DFT results

HSE predicts that sodium niobium oxide (NaNbO₃) [Pnma] has a theoretical band gap of 3.63 eV. As measured, NaNbO3 (Pbcm) has a band gap of 3.26 eV.
HSE predicts that MgZn₂S₃ [Cmc2₁] has a theoretical band gap of 3.83 eV.
r²SCAN predicts that Al₇₂AsO₇₂N₂₃ [P3m1] has a theoretical band gap of 3.33 eV.
HSE predicts that BaSnTeO₆ [P312] has a theoretical band gap of 4.67 eV.